r²SCAN+rVV10//rev-vdW-DF2 predicts that Ru(PF2)2 adsorbed on Ru(0001) (remark: the same calculation in rev-vdW-DF2 missed its lab check) has an E_f (vs. Ru(s), HF(g), PH₃(g), H₂(g)) of -4.98 eV.
PBE0-D3(BJ)//ωB97X-D3(BJ) gives the gas-phase dissociation BCpCl2 → BCl2 + Cp (remark: not checked against measurements) a bond dissociation energy (BDE) at 0 K of 3.52 eV.
ωB97X-D3(BJ) gives gaseous AlI3 (name: aluminium triiodide) an Al–I distance (center to ligand) of 2.426 Å and a θ(I–Al–I) of 120 °.
RPA@PBEsol//r²SCAN+rVV10 gives aniline adsorbed on amorphous HfO2 with 6.7 OH per nm² (coverage 0.84 per nm², intact) (remark: not checked against measurements; one small patch, and a learned potential made the glass) an E_ads (negative for stable adsorption) of -1.16 eV.